First-principles data

* CaZnO2 (space group P3_121): DFT-PBEsol enthalpy of formation -2.18 eV atom⁻¹